formula  symmetry  system  method  cell volume per atom [Å³ per atom]
chalcopyrite magnesium silicon arsenide  I-42d  -  DFT-PBEsol  23.4
ZrSn<sub>2</sub>S<sub>2</sub>Se<sub>4</sub>  Cm  -  r2SCAN+D3(BJ)  25.3
Cu<sub>4</sub>TeSe<sub>5</sub>  I4/m  -  DFT-PBEsol  18.0
MgLaIrGe2  F222  F222 order  DFT-PBEsol  19.5
AgBiS  P1  -  BEEF-vdW  27.9
RaCrS<sub>2</sub>  P4/nmm  -  DFT (LDA)  23.2
Pd<sub>4</sub>Tl<sub>3</sub>  R-3  -  DFT-PBEsol  18.2
C<sub>4</sub>H<sub>6</sub>N<sub>2</sub>S<sub>2</sub>Pb  Pmmn  -  HSE06+D3  14.6